HSE06 ΔSCF on r²SCAN geometries predicts that a Ga atom (with a share of the trapped electrons; neighbours O at 1.83, 1.89 and 1.97 Å; nearest metal Ga at 2.45 Å; 1.73 Å from the defect) at an O vacancy (charge 0; the missing O was bonded to 3 Ga; nearest metals Ga at 1.3 Å, Ga at 1.7 Å, Ga at 3.0 Å, Ga at 3.2 Å and Ga at 3.3 Å) in Ga2O3 in the amorphous phase (remark: not checked against measurements; a learned potential made the glass; includes a lasting rearrangement of the glass) has a Ga 2p core-level binding energy shift relative to the Ga average in the defect-free film of -0.30 eV.
r²SCAN ΔSCF predicts that a Ga atom (neighbours O at 1.83, 1.84 and 1.92 Å; H at 1.62 Å; nearest metal In at 3.08 Å; 1.62 Å from the defect) at an O vacancy holding one H (charge +1; as H on metal; the missing O was bonded to 2 In and 1 Ga; nearest metals Ga at 1.8 Å, In at 2.2 Å, In at 3.0 Å, Ga at 3.7 Å and Ga at 3.7 Å) in InGaZnO4 in the amorphous phase (remark: not checked against measurements; a learned potential made the glass; without the cell's charged background, about 0.2 eV higher per unit of positive charge) has a Ga 2p core-level binding energy shift relative to the Ga average in the defect-free film of 0.33 eV.
LAK ΔSCF on r²SCAN geometries gives a Ga atom (neighbours O at 1.81, 1.84 and 1.92 Å; H at 1.60 Å; nearest metal Ga at 2.93 Å; 1.6 Å from the defect) at an O vacancy holding two H (charge 0; as two H on metals; the missing O was bonded to 1 In and 2 Ga; nearest metals Ga at 1.8 Å, In at 2.1 Å, Ga at 2.9 Å, Ga at 3.0 Å and Ga at 3.3 Å) in indium gallium oxide (amorphous, 1 In per 1 Ga) (remark: not checked against measurements; a learned potential made the glass; includes a lasting rearrangement of the glass) a Ga 2p core-level binding energy shift relative to the Ga average in the defect-free film of -0.30 eV.